Relaxed structures from a DFT study of the reaction Zn-O-H* + SiH3(NiPr2) → Zn-O-SiH3* + HNiPr2 (next cycle's ligand exchange; following O-H* + ZnMe2 → O-ZnMe* + CH4 and then O-ZnMe* + H2O → O-Zn(OH)* + CH4; the grafted Zn is bonded to one O and one OH of the surface) on α-cristobalite SiO2(101) with 4.9 single silanols per nm²

They can include metastable forms, forms that only their symmetry keeps from distorting, and reference structures, such as a clean host or a free molecule. Many lattices were held, and may come from another functional. Learned potentials proposed many of the starting structures, and made any amorphous part.

A slab (6 C, 33 H, 1 N, 65 O, 33 Si and 1 Zn atoms), relaxed in r2SCAN+rVV10 with the first 40 atoms held:
139
Lattice="12.8567 0 0 -2.0524 12.6918 0 0 0 27.5" pbc="T T F"
H 7.08 2.814 6
H 3.353 5.987 6
H -0.375 9.16 6
H 8.755 12.333 6
H 1.73 0.184 6.474
H 10.859 3.357 6.474
H 7.132 6.53 6.474
H 3.405 9.703 6.474
O 5.86 1.102 7.332
O 2.133 4.275 7.332
O 11.262 7.448 7.332
O 7.535 10.621 7.332
Si 6.589 2.542 7.355
Si 2.862 5.715 7.355
Si -0.866 8.888 7.355
Si 8.264 12.061 7.355
Si 2.254 0.294 7.843
O 9.266 0.518 7.774
Si 11.383 3.467 7.843
O 5.539 3.691 7.774
Si 7.656 6.64 7.843
O 1.812 6.864 7.774
Si 3.929 9.813 7.843
O 10.942 10.037 7.774
O 0 2.816 7.898
O 9.129 5.989 7.898
O 5.402 9.162 7.898
O 1.675 12.335 7.898
Si 5.232 0.017 8.345
O 2.383 1.84 8.29
Si 1.505 3.19 8.345
O 11.512 5.013 8.29
Si 10.634 6.363 8.345
O 7.785 8.186 8.29
Si 6.907 9.536 8.345
O 4.058 11.358 8.29
O 7.806 2.577 8.414
O 4.078 5.75 8.414
O 0.351 8.923 8.414
O 9.48 12.096 8.414
Si 9.109 1.721 8.85
O 10.408 2.679 8.865
Si 5.377 4.889 8.851
O 6.678 5.849 8.864
Si 1.65 8.063 8.854
O 2.954 9.019 8.864
Si 10.78 11.236 8.854
O -0.777 12.195 8.865
O 5.22 0.663 9.828
O 1.52 3.859 9.807
O 10.671 7.016 9.818
O 6.899 10.179 9.832
O 5.201 4.276 10.336
O 1.462 7.462 10.34
O 10.579 10.65 10.346
O 8.947 1.151 10.355
O 0.101 2.191 11.244
O 9.168 5.381 11.211
Si 9.98 6.781 11.246
Si 4.551 0.451 11.283
Si 0.858 3.626 11.25
O 5.421 8.581 11.292
Si 6.241 9.976 11.291
O 1.724 11.728 11.306
O -0.188 4.817 11.573
O 8.968 7.996 11.568
O 3.566 1.68 11.652
O 5.284 11.218 11.666
Si 9.433 1.408 11.878
Si 5.669 4.534 11.865
Si 1.932 7.709 11.874
Si 11.094 10.86 11.871
O 5.803 6.117 12.144
O 3.393 7.068 12.141
O -0.31 10.224 12.098
O 10.897 0.796 12.17
O 9.551 2.98 12.225
O 7.142 3.928 12.155
O 2.064 9.271 12.205
O -1.655 12.432 12.224
O 5.745 0.485 12.395
Si 12.464 1.135 12.375
O 2.021 3.694 12.362
Si 8.685 4.335 12.356
O 11.118 6.788 12.397
Si 4.936 7.462 12.367
O 7.428 9.964 12.4
Si 1.228 10.648 12.443
Si -0.4 5.937 12.727
Si 8.758 9.105 12.725
Si 3.32 2.822 12.794
O 0.865 6.932 12.824
O 10.022 10.103 12.836
Si 5.046 12.35 12.806
O 8.371 0.671 12.851
O 4.622 3.796 12.85
O 8.936 5.02 13.822
O -0.122 1.775 13.854
O 5.187 8.011 13.879
O 1.437 11.218 13.905
H 0.813 1.793 14.131
H 9.863 5.006 14.112
O -0.753 5.207 14.147
H 6.121 8.12 14.108
O 8.435 8.359 14.149
O 2.913 2.208 14.222
H 8.747 7.447 14.231
H 7.835 11.571 14.194
H -0.297 4.378 14.335
O 4.732 11.783 14.275
Zn 2.814 12.227 14.576
H 3.612 1.791 14.838
H 9.093 12.624 14.831
C 8.353 11.869 15.106
H 8.895 11.01 15.507
H 5.62 11.638 15.471
H 8.985 0.664 15.635
O 4.705 1.062 15.639
H 5.491 1.614 15.577
H 6.928 9.802 15.566
H 4.446 9.618 15.931
C 7.404 12.488 16.112
N 6.209 11.573 16.398
C 6.489 10.083 16.527
H 5.353 8.271 16.593
C 5.172 9.342 16.698
H 10.936 0.997 17.062
C 10.177 0.271 17.365
H 7.169 1.047 17.39
H 8.47 10.106 17.449
H 3.73 11.73 17.383
C 7.464 9.733 17.637
Si 5.068 12.286 17.626
H 7.528 8.644 17.7
H 4.742 9.506 17.692
H 8.632 12.153 17.889
H 9.512 0.778 18.071
H 7.124 10.102 18.609
H 5.547 11.952 18.983

A slab (6 C, 33 H, 1 N, 65 O, 33 Si and 1 Zn atoms), relaxed in r2SCAN+rVV10 with the first 40 atoms held:
139
Lattice="12.8567 0 0 -2.0524 12.6918 0 0 0 27.5" pbc="T T F"
H 7.08 2.814 6
H 3.353 5.987 6
H -0.375 9.16 6
H 8.755 12.333 6
H 1.73 0.184 6.474
H 10.859 3.357 6.474
H 7.132 6.53 6.474
H 3.405 9.703 6.474
O 5.86 1.102 7.332
O 2.133 4.275 7.332
O 11.262 7.448 7.332
O 7.535 10.621 7.332
Si 6.589 2.542 7.355
Si 2.862 5.715 7.355
Si -0.866 8.888 7.355
Si 8.264 12.061 7.355
Si 2.254 0.294 7.843
O 9.266 0.518 7.774
Si 11.383 3.467 7.843
O 5.539 3.691 7.774
Si 7.656 6.64 7.843
O 1.812 6.864 7.774
Si 3.929 9.813 7.843
O 10.942 10.037 7.774
O 0 2.816 7.898
O 9.129 5.989 7.898
O 5.402 9.162 7.898
O 1.675 12.335 7.898
Si 5.232 0.017 8.345
O 2.383 1.84 8.29
Si 1.505 3.19 8.345
O 11.512 5.013 8.29
Si 10.634 6.363 8.345
O 7.785 8.186 8.29
Si 6.907 9.536 8.345
O 4.058 11.358 8.29
O 7.806 2.577 8.414
O 4.078 5.75 8.414
O 0.351 8.923 8.414
O 9.48 12.096 8.414
Si 9.108 1.72 8.852
O 10.408 2.676 8.867
Si 5.381 4.896 8.852
O 6.682 5.852 8.864
Si 1.649 8.063 8.852
O 2.952 9.02 8.865
Si 10.779 11.236 8.856
O -0.775 12.193 8.865
O 5.216 0.644 9.84
O 1.515 3.818 9.83
O 10.655 7.015 9.818
O 6.938 10.19 9.818
O 1.456 7.445 10.33
O 10.565 10.654 10.346
O 8.924 1.149 10.355
O 5.214 4.341 10.36
O 9.196 5.343 11.215
O 5.438 8.532 11.194
Si 6.248 9.93 11.243
Si 4.518 0.436 11.282
O 0.051 2.165 11.266
Si 0.839 3.583 11.273
Si 9.974 6.767 11.253
O 1.667 11.729 11.302
O -0.185 4.796 11.588
O 8.943 7.965 11.584
O 5.226 11.144 11.568
O 3.571 1.683 11.66
Si 9.393 1.366 11.891
Si 5.669 4.582 11.897
Si 1.921 7.698 11.862
Si 11.055 10.846 11.883
O 3.396 7.087 12.127
O -0.347 10.202 12.104
O 10.85 0.749 12.178
O 7.134 3.963 12.184
O 2.045 9.267 12.17
O 9.494 2.929 12.278
O 5.8 6.152 12.266
O -1.685 12.415 12.253
O 5.705 0.419 12.413
Si 12.412 1.107 12.4
O 1.983 3.621 12.41
Si 8.69 4.326 12.378
O 11.128 6.788 12.386
Si 4.93 7.508 12.354
O 7.387 9.946 12.39
Si 1.189 10.625 12.423
Si -0.402 5.926 12.731
Si 8.715 9.082 12.739
Si 5.007 12.27 12.695
O 8.31 0.581 12.819
Si 3.333 2.816 12.814
O 4.595 3.834 12.833
O 0.873 6.916 12.819
O 9.98 10.081 12.83
O 8.972 5.034 13.822
O 5.147 8.255 13.795
O -0.212 1.762 13.873
O 1.422 11.157 13.898
H 9.891 4.988 14.134
H 6.048 8.199 14.15
O 8.354 8.349 14.15
O 4.663 11.529 14.137
H 0.689 1.712 14.225
O -0.768 5.217 14.155
H 4.82 10.572 14.18
O 3.046 2.189 14.263
H 8.729 7.472 14.3
H -0.295 4.41 14.388
Zn 2.604 12.265 14.671
H 3.801 1.91 14.874
H 5.912 3.498 14.997
H 8.101 2.557 15.092
H 9.875 0.898 15.233
H 7.164 4.656 15.478
H 8.338 0.116 15.634
O 4.877 1.054 15.659
C 6.241 4.166 15.796
H 5.776 1.316 15.95
H 10.386 3.146 15.933
H 5.476 4.939 15.917
C 9.061 0.864 15.962
C 8.432 2.246 16.093
H 9.155 4.27 16.516
C 9.497 3.237 16.567
H 9.497 0.535 16.913
N 7.227 2.18 16.951
C 6.405 3.415 17.109
H 5.41 3.048 17.39
H 9.795 3.021 17.598
H 5.105 12.36 17.841
H 7.82 4.825 18.011
C 6.865 4.346 18.233
Si 7.176 1.078 18.298
H 6.121 5.134 18.385
H 5.918 1.372 19.019
H 6.969 3.806 19.179
H 8.311 1.216 19.253

A slab (6 C, 33 H, 1 N, 65 O, 33 Si and 1 Zn atoms), relaxed in r2SCAN+rVV10 with the first 40 atoms held:
139
Lattice="12.8567 0 0 -2.0524 12.6918 0 0 0 27.5" pbc="T T F"
H 7.08 2.814 6
H 3.353 5.987 6
H -0.375 9.16 6
H 8.755 12.333 6
H 1.73 0.184 6.474
H 10.859 3.357 6.474
H 7.132 6.53 6.474
H 3.405 9.703 6.474
O 5.86 1.102 7.332
O 2.133 4.275 7.332
O 11.262 7.448 7.332
O 7.535 10.621 7.332
Si 6.589 2.542 7.355
Si 2.862 5.715 7.355
Si -0.866 8.888 7.355
Si 8.264 12.061 7.355
Si 2.254 0.294 7.843
O 9.266 0.518 7.774
Si 11.383 3.467 7.843
O 5.539 3.691 7.774
Si 7.656 6.64 7.843
O 1.812 6.864 7.774
Si 3.929 9.813 7.843
O 10.942 10.037 7.774
O 0 2.816 7.898
O 9.129 5.989 7.898
O 5.402 9.162 7.898
O 1.675 12.335 7.898
Si 5.232 0.017 8.345
O 2.383 1.84 8.29
Si 1.505 3.19 8.345
O 11.512 5.013 8.29
Si 10.634 6.363 8.345
O 7.785 8.186 8.29
Si 6.907 9.536 8.345
O 4.058 11.358 8.29
O 7.806 2.577 8.414
O 4.078 5.75 8.414
O 0.351 8.923 8.414
O 9.48 12.096 8.414
Si 9.108 1.719 8.856
O 10.407 2.678 8.867
Si 5.378 4.894 8.856
O 6.681 5.849 8.865
Si 1.652 8.065 8.851
O 2.954 9.021 8.865
Si 10.779 11.236 8.855
O -0.776 12.193 8.865
O 5.211 0.651 9.833
O 1.515 3.845 9.815
O 10.653 7.009 9.823
O 6.948 10.188 9.817
O 1.472 7.458 10.336
O 10.564 10.652 10.345
O 8.939 1.152 10.366
O 5.194 4.343 10.364
O 9.171 5.363 11.235
O 5.43 8.551 11.203
Si 6.246 9.949 11.237
Si 4.525 0.465 11.288
O 0.06 2.193 11.251
Si 0.84 3.616 11.257
Si 9.965 6.776 11.256
O 1.667 11.762 11.319
O 5.235 11.173 11.544
O 3.578 1.722 11.632
O -0.192 4.826 11.568
O 8.944 7.988 11.578
Si 9.402 1.381 11.905
Si 5.641 4.578 11.905
Si 1.914 7.738 11.87
Si 11.057 10.865 11.878
O -0.348 10.227 12.111
O 10.87 0.796 12.209
O 7.11 3.967 12.184
O 3.384 7.133 12.184
O 2.039 9.307 12.175
O -1.685 12.436 12.229
O 9.476 2.948 12.28
O 5.776 6.155 12.26
O 5.74 0.473 12.379
Si 12.439 1.141 12.399
O 1.991 3.679 12.382
Si 8.661 4.336 12.387
O 11.11 6.793 12.401
Si 4.931 7.523 12.362
O 7.38 9.963 12.392
Si 1.185 10.673 12.449
Si -0.406 5.942 12.724
Si 8.716 9.105 12.73
Si 5.005 12.3 12.672
O 8.336 0.576 12.84
Si 3.308 2.825 12.806
O 0.85 6.956 12.815
O 9.977 10.105 12.832
O 4.583 3.836 12.866
O 8.918 5.034 13.844
O 5.207 8.262 13.806
O -0.121 1.798 13.858
O 1.403 11.203 13.916
H 0.81 1.785 14.144
H 9.838 5.004 14.149
H 6.135 8.221 14.092
O 8.352 8.361 14.141
H 4.946 10.556 14.091
O 4.675 11.49 14.091
O 2.939 2.174 14.221
O -0.729 5.217 14.151
H -0.31 4.363 14.314
H 8.692 7.464 14.255
H 2.694 8.981 14.668
H 3.663 1.688 14.767
Zn 2.747 11.811 15.051
H 1.357 7.97 15.191
O 4.706 0.929 15.539
C 2.228 8.527 15.544
H 5.528 1.414 15.647
H 2.928 7.808 15.977
H 4.472 9.544 16.04
H 0.975 10.154 16.042
C 1.761 9.576 16.539
H 5.113 12.003 16.499
N 2.851 10.61 16.822
C 4.243 10.051 16.984
H 6.262 10.774 17.031
C 5.257 11.172 17.191
H 0.332 8.267 17.434
H 0.956 12.167 17.698
C 1.131 8.932 17.773
H 3.844 8.107 17.911
H 5.291 0.249 18.116
C 4.396 9.025 18.104
Si 2.332 11.784 18.072
H 5.453 8.76 18.193
H 5.218 11.561 18.212
H 1.835 8.336 18.355
H 0.674 9.667 18.439
H 4.072 9.433 19.065
H 2.326 11.154 19.416

A slab (16 H, 65 O, 32 Si and 1 Zn atoms), relaxed in r2SCAN+rVV10 with the first 40 atoms held:
114
Lattice="12.8567 0 0 -2.0524 12.6918 0 0 0 27.5" pbc="T T F"
H 7.08 2.814 6
H 3.353 5.987 6
H -0.375 9.16 6
H 8.755 12.333 6
H 1.73 0.184 6.474
H 10.859 3.357 6.474
H 7.132 6.53 6.474
H 3.405 9.703 6.474
O 5.86 1.102 7.332
O 2.133 4.275 7.332
O 11.262 7.448 7.332
O 7.535 10.621 7.332
Si 6.589 2.542 7.355
Si 2.862 5.715 7.355
Si -0.866 8.888 7.355
Si 8.264 12.061 7.355
Si 2.254 0.294 7.843
O 9.266 0.518 7.774
Si 11.383 3.467 7.843
O 5.539 3.691 7.774
Si 7.656 6.64 7.843
O 1.812 6.864 7.774
Si 3.929 9.813 7.843
O 10.942 10.037 7.774
O 0 2.816 7.898
O 9.129 5.989 7.898
O 5.402 9.162 7.898
O 1.675 12.335 7.898
Si 5.232 0.017 8.345
O 2.383 1.84 8.29
Si 1.505 3.19 8.345
O 11.512 5.013 8.29
Si 10.634 6.363 8.345
O 7.785 8.186 8.29
Si 6.907 9.536 8.345
O 4.058 11.358 8.29
O 7.806 2.577 8.414
O 4.078 5.75 8.414
O 0.351 8.923 8.414
O 9.48 12.096 8.414
Si 9.109 1.72 8.85
O 10.408 2.678 8.867
Si 5.378 4.894 8.856
O 6.681 5.849 8.864
Si 1.65 8.065 8.856
O 2.954 9.02 8.865
Si 10.776 11.237 8.853
O -0.774 12.189 8.866
O 5.264 0.626 9.844
O 1.526 3.823 9.828
O 10.655 7.009 9.822
O 6.924 10.188 9.82
O 10.53 10.665 10.341
O 8.935 1.142 10.351
O 5.195 4.335 10.362
O 1.453 7.486 10.351
O 0.067 2.152 11.242
O 9.169 5.356 11.224
O 5.449 8.519 11.212
Si 4.554 0.403 11.272
Si 0.853 3.573 11.27
Si 9.97 6.766 11.255
Si 6.245 9.928 11.253
O 1.685 11.703 11.278
O 3.595 1.657 11.601
O -0.174 4.78 11.595
O 8.954 7.975 11.586
O 5.221 11.135 11.597
Si 9.395 1.38 11.886
Si 5.643 4.557 11.905
Si 1.907 7.715 11.892
Si 11.04 10.845 11.869
O -0.361 10.19 12.036
O 3.383 7.107 12.143
O 10.855 0.764 12.186
O 7.116 3.947 12.173
O 9.498 2.946 12.251
O 5.765 6.125 12.283
O 2.019 9.275 12.268
O -1.683 12.412 12.258
Si 12.419 1.113 12.387
O 1.999 3.593 12.408
Si 8.667 4.325 12.376
O 11.123 6.768 12.39
Si 4.924 7.5 12.37
O 7.395 9.951 12.389
Si 1.154 10.64 12.418
O 5.694 0.375 12.451
Si -0.406 5.908 12.737
Si 8.718 9.087 12.743
Si 5.027 12.263 12.732
O 8.301 0.619 12.812
Si 3.334 2.749 12.798
O 4.587 3.784 12.849
O 0.86 6.907 12.83
O 9.984 10.085 12.838
O -0.174 1.789 13.849
O 8.923 5.009 13.836
O 5.147 8.238 13.813
O 1.309 11.247 13.878
H 0.756 1.831 14.124
H 9.845 4.991 14.139
H 6.056 8.213 14.148
O 3.081 1.997 14.189
O -0.768 5.187 14.156
O 8.356 8.352 14.153
H 4.814 10.582 14.21
O 4.881 11.549 14.207
H -0.366 4.329 14.332
H 8.715 7.468 14.296
Zn 3.646 0.266 14.392
H 3.842 12.34 15.298
O 5.178 0.191 15.72
H 5.566 1.042 15.953

A slab (18 H, 65 O, 33 Si and 1 Zn atoms), relaxed in r2SCAN+rVV10 with the first 40 atoms held:
117
Lattice="12.8567 0 0 -2.0524 12.6918 0 0 0 27.5" pbc="T T F"
H 7.08 2.814 6
H 3.353 5.987 6
H -0.375 9.16 6
H 8.755 12.333 6
H 1.73 0.184 6.474
H 10.859 3.357 6.474
H 7.132 6.53 6.474
H 3.405 9.703 6.474
O 5.86 1.102 7.332
O 2.133 4.275 7.332
O 11.262 7.448 7.332
O 7.535 10.621 7.332
Si 6.589 2.542 7.355
Si 2.862 5.715 7.355
Si -0.866 8.888 7.355
Si 8.264 12.061 7.355
Si 2.254 0.294 7.843
O 9.266 0.518 7.774
Si 11.383 3.467 7.843
O 5.539 3.691 7.774
Si 7.656 6.64 7.843
O 1.812 6.864 7.774
Si 3.929 9.813 7.843
O 10.942 10.037 7.774
O 0 2.816 7.898
O 9.129 5.989 7.898
O 5.402 9.162 7.898
O 1.675 12.335 7.898
Si 5.232 0.017 8.345
O 2.383 1.84 8.29
Si 1.505 3.19 8.345
O 11.512 5.013 8.29
Si 10.634 6.363 8.345
O 7.785 8.186 8.29
Si 6.907 9.536 8.345
O 4.058 11.358 8.29
O 7.806 2.577 8.414
O 4.078 5.75 8.414
O 0.351 8.923 8.414
O 9.48 12.096 8.414
Si 9.109 1.721 8.852
O 10.409 2.677 8.867
Si 5.378 4.895 8.856
O 6.682 5.849 8.865
Si 1.649 8.062 8.853
O 2.953 9.021 8.865
Si 10.779 11.236 8.856
O -0.775 12.193 8.865
O 5.228 0.639 9.844
O 1.521 3.837 9.819
O 10.655 7.007 9.823
O 6.941 10.188 9.818
O 1.453 7.452 10.334
O 10.57 10.656 10.348
O 8.927 1.15 10.355
O 5.195 4.342 10.364
O 0.087 2.155 11.238
O 9.209 5.332 11.236
O 5.461 8.504 11.187
Si 6.259 9.91 11.244
Si 4.533 0.418 11.284
Si 0.847 3.587 11.258
Si 9.985 6.757 11.263
O 1.686 11.71 11.298
O -0.189 4.783 11.585
O 8.954 7.957 11.593
O 5.222 11.111 11.579
O 3.584 1.661 11.667
Si 9.413 1.361 11.887
Si 5.669 4.563 11.9
Si 1.923 7.689 11.867
Si 11.061 10.845 11.884
O 7.136 3.944 12.149
O 3.401 7.082 12.115
O -0.341 10.199 12.105
O 10.879 0.757 12.152
O 2.046 9.255 12.197
O 9.497 2.919 12.289
O 5.795 6.13 12.286
O -1.667 12.413 12.256
O 5.719 0.392 12.425
Si 12.438 1.113 12.383
O 2.007 3.638 12.379
Si 8.685 4.311 12.389
O 11.141 6.784 12.393
Si 4.936 7.494 12.352
O 7.397 9.936 12.39
Si 1.194 10.619 12.428
Si -0.398 5.908 12.738
Si 8.727 9.075 12.746
Si 5.037 12.252 12.693
O 8.349 0.543 12.807
Si 3.332 2.811 12.8
O 0.881 6.895 12.821
O 9.987 10.081 12.832
O 4.616 3.796 12.855
O -0.175 1.797 13.841
O 8.921 5.013 13.842
O 5.147 8.258 13.785
O 1.424 11.179 13.895
H 0.727 1.743 14.193
O 2.978 2.179 14.24
H 9.829 4.969 14.18
O -0.754 5.186 14.155
H 6.04 8.19 14.155
O 8.368 8.35 14.16
H 4.846 10.572 14.2
O 4.692 11.53 14.15
H -0.348 4.329 14.333
H 8.719 7.463 14.305
Zn 2.675 12.267 14.592
H 3.714 1.88 14.84
H 7.26 2.104 14.885
O 4.982 1.091 15.547
Si 6.299 1.941 16.009
H 5.857 3.286 16.45
H 7.008 1.268 17.126

A slab (18 H, 65 O, 33 Si and 1 Zn atoms), relaxed in r2SCAN+rVV10 with the first 40 atoms held:
117
Lattice="12.8567 0 0 -2.0524 12.6918 0 0 0 27.5" pbc="T T F"
H 7.08 2.814 6
H 3.353 5.987 6
H -0.375 9.16 6
H 8.755 12.333 6
H 1.73 0.184 6.474
H 10.859 3.357 6.474
H 7.132 6.53 6.474
H 3.405 9.703 6.474
O 5.86 1.102 7.332
O 2.133 4.275 7.332
O 11.262 7.448 7.332
O 7.535 10.621 7.332
Si 6.589 2.542 7.355
Si 2.862 5.715 7.355
Si -0.866 8.888 7.355
Si 8.264 12.061 7.355
Si 2.254 0.294 7.843
O 9.266 0.518 7.774
Si 11.383 3.467 7.843
O 5.539 3.691 7.774
Si 7.656 6.64 7.843
O 1.812 6.864 7.774
Si 3.929 9.813 7.843
O 10.942 10.037 7.774
O 0 2.816 7.898
O 9.129 5.989 7.898
O 5.402 9.162 7.898
O 1.675 12.335 7.898
Si 5.232 0.017 8.345
O 2.383 1.84 8.29
Si 1.505 3.19 8.345
O 11.512 5.013 8.29
Si 10.634 6.363 8.345
O 7.785 8.186 8.29
Si 6.907 9.536 8.345
O 4.058 11.358 8.29
O 7.806 2.577 8.414
O 4.078 5.75 8.414
O 0.351 8.923 8.414
O 9.48 12.096 8.414
Si 9.109 1.721 8.851
O 10.409 2.677 8.867
Si 5.379 4.895 8.856
O 6.682 5.849 8.865
Si 1.649 8.063 8.853
O 2.953 9.021 8.865
Si 10.779 11.236 8.856
O -0.775 12.193 8.865
O 5.229 0.643 9.842
O 1.518 3.839 9.818
O 10.653 7.006 9.823
O 6.935 10.19 9.819
O 1.455 7.458 10.336
O 10.572 10.655 10.347
O 8.929 1.145 10.352
O 5.197 4.34 10.364
O 0.08 2.163 11.241
O 9.2 5.34 11.241
O 5.461 8.507 11.192
Si 6.256 9.914 11.247
Si 4.532 0.424 11.281
Si 0.843 3.594 11.257
Si 9.98 6.762 11.263
O 1.688 11.714 11.296
O -0.191 4.793 11.584
O 8.954 7.965 11.593
O 5.218 11.114 11.585
O 3.579 1.666 11.663
Si 9.414 1.361 11.884
Si 5.669 4.563 11.901
Si 1.923 7.696 11.87
Si 11.064 10.849 11.883
O 3.401 7.086 12.12
O -0.339 10.204 12.107
O 10.879 0.756 12.154
O 7.134 3.941 12.156
O 2.048 9.262 12.204
O -1.663 12.418 12.247
O 9.499 2.921 12.276
O 5.794 6.129 12.283
O 5.718 0.404 12.422
Si 12.438 1.115 12.384
O 2.004 3.645 12.376
Si 8.684 4.31 12.391
O 11.136 6.788 12.394
Si 4.936 7.495 12.355
O 7.397 9.944 12.389
Si 1.196 10.627 12.429
Si -0.4 5.917 12.738
Si 8.727 9.085 12.745
Si 5.033 12.26 12.695
O 8.348 0.549 12.806
Si 3.327 2.815 12.796
O 0.878 6.903 12.822
O 9.989 10.088 12.831
O 4.614 3.797 12.854
O -0.172 1.79 13.844
O 8.927 5 13.847
O 5.15 8.251 13.792
O 1.426 11.198 13.893
H 0.731 1.739 14.192
O 2.971 2.182 14.235
H 9.837 4.959 14.178
O -0.756 5.197 14.156
H 6.045 8.184 14.158
O 8.366 8.363 14.16
H 4.832 10.593 14.215
O 4.682 11.551 14.156
H 8.742 7.49 14.326
H -0.325 4.357 14.353
Zn 2.659 12.31 14.583
H 3.708 1.903 14.843
H 7.335 1.998 14.974
O 4.975 1.125 15.548
Si 6.282 1.983 16.024
H 5.854 3.379 16.285
H 6.873 1.413 17.262

A slab (18 H, 65 O, 33 Si and 1 Zn atoms), relaxed in r2SCAN+rVV10 with the first 40 atoms held:
117
Lattice="12.8567 0 0 -2.0524 12.6918 0 0 0 27.5" pbc="T T F"
H 7.08 2.814 6
H 3.353 5.987 6
H -0.375 9.16 6
H 8.755 12.333 6
H 1.73 0.184 6.474
H 10.859 3.357 6.474
H 7.132 6.53 6.474
H 3.405 9.703 6.474
O 5.86 1.102 7.332
O 2.133 4.275 7.332
O 11.262 7.448 7.332
O 7.535 10.621 7.332
Si 6.589 2.542 7.355
Si 2.862 5.715 7.355
Si -0.866 8.888 7.355
Si 8.264 12.061 7.355
Si 2.254 0.294 7.843
O 9.266 0.518 7.774
Si 11.383 3.467 7.843
O 5.539 3.691 7.774
Si 7.656 6.64 7.843
O 1.812 6.864 7.774
Si 3.929 9.813 7.843
O 10.942 10.037 7.774
O 0 2.816 7.898
O 9.129 5.989 7.898
O 5.402 9.162 7.898
O 1.675 12.335 7.898
Si 5.232 0.017 8.345
O 2.383 1.84 8.29
Si 1.505 3.19 8.345
O 11.512 5.013 8.29
Si 10.634 6.363 8.345
O 7.785 8.186 8.29
Si 6.907 9.536 8.345
O 4.058 11.358 8.29
O 7.806 2.577 8.414
O 4.078 5.75 8.414
O 0.351 8.923 8.414
O 9.48 12.096 8.414
Si 5.373 4.894 8.848
Si 9.107 1.721 8.853
O 10.409 2.676 8.868
O 6.683 5.842 8.868
Si 1.652 8.064 8.852
O 2.954 9.023 8.864
Si 10.78 11.237 8.857
O -0.774 12.193 8.865
O 5.246 0.645 9.84
O 1.525 3.838 9.818
O 10.662 6.97 9.841
O 6.95 10.187 9.819
O 5.129 4.33 10.341
O 1.474 7.462 10.336
O 8.918 1.161 10.36
O 10.58 10.663 10.354
O 0.103 2.149 11.232
O 5.533 8.458 11.189
Si 4.558 0.403 11.277
Si 0.866 3.58 11.263
O 9.232 5.329 11.321
Si 10.039 6.737 11.308
Si 6.296 9.881 11.253
O 1.721 11.691 11.274
O -0.164 4.772 11.614
O 9.02 7.95 11.629
O 5.236 11.059 11.605
O 3.598 1.631 11.674
Si 9.415 1.345 11.892
Si 5.666 4.512 11.855
Si 1.965 7.694 11.864
Si 11.09 10.852 11.885
O 7.126 3.837 11.978
O 10.888 0.745 12.12
O 3.446 7.077 12.091
O -0.31 10.204 12.091
O 2.089 9.26 12.207
O 5.83 6.068 12.268
Si 4.988 7.446 12.344
O -1.644 12.42 12.263
O 5.745 0.371 12.418
Si 12.442 1.11 12.371
O 9.48 2.89 12.352
O 2.035 3.61 12.374
Si 8.631 4.266 12.377
O 11.199 6.754 12.429
O 7.44 9.924 12.391
Si 1.226 10.618 12.418
Si 5.052 12.218 12.7
O 8.369 0.504 12.813
Si 3.353 2.784 12.802
Si -0.324 5.893 12.785
O 0.929 6.914 12.821
Si 8.774 9.079 12.764
O 10.028 10.093 12.847
O 4.646 3.759 12.855
O -0.217 1.806 13.832
O 8.721 4.994 13.832
O 5.206 8.188 13.786
O 1.445 11.209 13.877
H 6.108 8.138 14.139
H 0.675 1.777 14.207
O 3.014 2.154 14.247
O -0.48 5.191 14.231
O 8.41 8.374 14.187
H 4.849 10.576 14.247
O 4.696 11.531 14.169
H -0.525 4.229 14.258
H 8.855 7.542 14.389
H 8.519 4.455 14.603
Zn 2.668 12.324 14.571
H 3.759 1.923 14.858
H 7.271 2.324 14.941
O 5.066 1.12 15.544
Si 6.405 1.875 16.075
H 6.011 3.085 16.838
H 7.232 0.997 16.939
